Calculated properties

Formula  Symmetry  System  Functional  E_vac − E_CBM [eV]
CHKN2  P212121  (010) surface, ending in H over H and CN2, from the bulk band edges  r2SCAN+rVV10  0.51
1:2 ordered perovskite barium calcium niobate(011̄2)  -  top layer a half layer of O, then BaNb, from the bulk band edges  r²SCAN  2.23
CaGaO(BO₃)  Ccc2, no. 37  (010)-oriented surface, top layer O, then Ca, from the bulk band edges  r²SCAN  1.80
HfTeO₅(001)  C2/c, no. 15  top layer a half layer of Te, then O, from the bulk band edges  HSE06  4.05
stannite Cu2HgSiTe4  I-42m  (101) surface, ending in half a plane of Hg over Te, from the bulk band edges  r2SCAN+rVV10  4.21
CuSnF6  P-1  (032) surface, ending in 3 F over CuSn, from the bulk band edges  HSE06  5.74
AgInCr₄Se₈(110)  F4̄3m, no. 216  top layer a half layer of Se, then AgInCr₂Se₄, from the bulk band edges  HSE06  5.25
Sr3IrO6  P21/c  (010) surface, ending in O over O and SrO, from the bulk band edges  HSE06  4.26
monoclinic Cu2GeS3  Cc  (010) surface, ending in CuGeS2 over Cu2S2, from the bulk band edges  r²SCAN  4.71
Ca₂Zr₇O₁₆(112̄3)  R3̄, no. 148  top layer 5 O, then 3 O, from the bulk band edges  HSE06  2.07
Ag₂MgSiSe₃S(001)  Cm, no. 8  top layer a half layer of Ag, then Se, from the bulk band edges  r²SCAN  3.74
alpha-zinc pyrovanadate(111̄)  -  top layer O, then O and ZnO, from the bulk band edges  r²SCAN  4.59
BaFeSi4O10  P21212  (001) surface, ending in Ba over 2 O, from the bulk band edges  r2SCAN+U  -0.05
ScZrMoO6  P42nm  (110) surface, ending in O over 2 O, from the bulk band edges  r2SCAN+U  4.92
Mg₃ZnO₄(011̄5)  R3̄m, no. 166  top layer a half layer of Zn, then O, from the bulk band edges  r²SCAN  1.16
KLiZnP₂O₇(110)  Pmc2₁, no. 26  top layer a half layer of K, then 2 O, from the bulk band edges  r²SCAN  1.59